Calculated properties

When Zn2PbSe4 (I-4) (on the lattice of Zn2SnSe4) is calculated with evGW@r2SCAN, the calculated E<sub>g</sub>^dir is 0.893 eV.

When SbN2F5 (Immm) is calculated with HSE06+D3, the calculated E<sub>g</sub>^dir is 6.572 eV.

We ran HSEsol on Cr2Ga2SeS5 (Cm) (spins alternating (001) planes) and found that its calculated E<sub>g</sub>^dir is 2.322 eV and its max. atomic spin moment m<sub>s</sub> is 3.083 μ_B.

We ran GW (G0W0 from PBEsol) on Na2NiO3 (C2/m) and found that its calculated E<sub>g</sub>^dir is 1.859 eV.